DFT results

At the r2SCAN+rVV10 level, the reaction O-H* + InMe3 → O-InMe2* + CH4 (InMe3 = trimethylindium) at a full inhibitor layer of aniline (bound by aniline + OH* → C6H6N* + H2O; 4.5 per nm²), less one molecule per cell, on amorphous Al2O3 with 7.2 OH per nm² (1.11 nm² cell) (remark: one patch of a glass that a learned potential made; the slab has a lower form) shows a reacting H···C separation at the transition state of 1.48 Å, a reacting In···O separation at the transition state of 2.33 Å, a reacting O···H separation at the transition state of 1.18 Å and a reacting In···C separation at the transition state of 3.36 Å.
According to r2SCAN+rVV10, the reaction O-H* + Al(iBu)3 → O-Al(iBu)2* + isobutane (Al(iBu)3 = triisobutylaluminium) at a full inhibitor layer of (dimethylamino)trimethylsilane (bound by SiMe3(NMe2) + H* → SiC3H9* + C2H7N; 0.7 per nm²) on methylated a-SiO2 (SiOCH model) with 2.8 Si-CH3 and 1.4 OH per nm² (1.45 nm² cell) (remark: one patch of a glass that a learned potential made; the slab may have a lower form) has a reacting H···C separation at the transition state of 1.54 Å, a reacting Al···O separation at the transition state of 1.96 Å, a reacting O···H separation at the transition state of 1.16 Å and a reacting Al···C separation at the transition state of 2.13 Å.